First-principles data

With RPBE, we obtain for an Mo self-adatom at a close-packed step on Mo(110), Co impurities filling alternate edge positions (remark: the same calculation in r2SCAN+rVV10 missed its lab check on barriers; the added element's arrangement is assumed) a barrier for descending the step by a hop, from its upper edge of 0.915 eV and a Ehrlich-Schwoebel barrier by a hop (descent saddle less terrace saddle) of 0.781 eV.
Calculations on one adsorbed Cu atom at a B-type step (triangular microfacet) of Cu(111) with an alternating Cu–Bi step edge with RPBE (remark: the same calculation in r2SCAN+rVV10 missed its lab check on barriers; the adatom is metastable, as it's lower once it enters or rearranges the surface; it may sink or react before it hops; the added element's arrangement is assumed) yield a barrier for descending the step by a hop, from its upper edge of 0.771 eV and a Ehrlich-Schwoebel barrier by a hop (descent saddle less terrace saddle) of 0.705 eV.
Calculations on a single Ir adatom at a B step (with a triangular microfacet) of Hf(0001) with RPBE (remark: the same calculation in r2SCAN+rVV10 missed its lab check on barriers; the adatom is metastable, as it's lower once it enters or rearranges the surface; the program warned about an electronic state) yield a barrier for descending the step by a hop, from its upper edge of 1.859 eV, a Ehrlich-Schwoebel barrier by a hop (descent saddle less terrace saddle) of 1.389 eV and a barrier for descending the step by exchange, from its upper edge of 0.715 eV.